{"formula": "InGaAs2", "case": "Ga recoil, CuAu-type ordered zincblende, As_4 first-neighbour shell, 144 atoms, T = 0 K, direction [-0.61 -1 0.69] at 12° to the closest bond, passing 0.5 Å from the As atom 2.4 Å ahead", "xc": "r²SCAN molecular dynamics", "maximum displacement of the primary knock-on atom after a recoil of 17.2 eV [Å]": 1.84}
{"formula": "aluminum fluoride", "case": "F recoil, α-AlF3, recoil atom with 2 Al neighbours, 176 atoms, 0 K, launched along [-0.81 -0.19 1 0.1] at 79° to the nearest bonded neighbour, passing 0.8 Å from the F atom 3.3 Å along the track", "xc": "r²SCAN molecular dynamics", "maximum displacement of the primary knock-on atom after a recoil of 32.6 eV [Å]": 2.75, "maximum displacement of the primary knock-on atom after a recoil of 35.7 eV [Å]": 3.55}
{"formula": "molybdenum disulfide", "case": "Mo recoil, 2H polytype (6 S neighbours), 150-atom box at 0 K on the r2SCAN+rVV10 lattice, knock-on velocity parallel to [-0.32 1 -0.68 -0.47], 16° from head-on at a bonded neighbour, clearing the S atom 2.3 Å ahead by 0.7 Å", "xc": "r²SCAN molecular dynamics", "maximum displacement of the primary knock-on atom after a recoil of 6.91 eV [Å]": 0.81, "maximum displacement of the primary knock-on atom after a recoil of 9.95 eV [Å]": 1.04, "maximum displacement of the primary knock-on atom after a recoil of 14.3 eV [Å]": 2.25, "maximum displacement of the primary knock-on atom after a recoil of 17.2 eV [Å]": 2.93, "maximum displacement of the primary knock-on atom after a recoil of 20.6 eV [Å]": 3.89, "maximum displacement of the primary knock-on atom after a recoil of 22.6 eV [Å]": 3.97}
{"formula": "HfO2", "case": "recoiling O atom, monoclinic baddeleyite structure, axes a < b < c, β = 99°, bonded to 3 Hf, 192-atom cell at 0 K, kicked along [0.56 1 0.7], 55° from pointing at a bonded neighbour, on a line that passes 0.8 Å from the O atom 2.7 Å ahead", "xc": "r²SCAN molecular dynamics", "maximum displacement of the primary knock-on atom after a recoil of 11.9 eV [Å]": 1.71, "maximum displacement of the primary knock-on atom after a recoil of 14.3 eV [Å]": 1.98, "maximum displacement of the primary knock-on atom after a recoil of 17.2 eV [Å]": 2.51, "maximum displacement of the primary knock-on atom after a recoil of 20.6 eV [Å]": 3.10, "maximum displacement of the primary knock-on atom after a recoil of 24.8 eV [Å]": 3.43, "maximum displacement of the primary knock-on atom after a recoil of 29.7 eV [Å]": 3.70}
{"formula": "antimony telluride", "case": "Te recoil, tetradymite structure, PKA bonded to 3 Sb, 140-atom supercell at 0 K, r2SCAN+rVV10 lattice, recoil along [0.93 -1 0.07 -0.01], 36° from the nearest bond direction, impact parameter 1.8 Å with the Sb atom 2.4 Å ahead", "xc": "r²SCAN molecular dynamics", "maximum displacement of the primary knock-on atom after a recoil of 6.91 eV [Å]": 2.86, "maximum displacement of the primary knock-on atom after a recoil of 7.57 eV [Å]": 3.09, "maximum displacement of the primary knock-on atom after a recoil of 8.29 eV [Å]": 5.03}